crystal & case & method & theoretical HOMO–LUMO gap of the thin slab before reaction (including surface states) [eV] & theoretical band gap of the thin slab at the transition state (surface states included) [eV] & theoretical band gap of the thin slab after the reaction step (surface states included, any gas-phase product removed) [eV] \\
\hline
(101) surface of α-cristobalite SiO$_{2}$ with 4.9 Q³ silanols per nm² & reaction O-H* + GeH4 → O-GeH3* + H2 (first ligand exchange), 1.63 nm² supercell & r2SCAN+rVV10 & 6.71 & 5.02 & 6.47 \\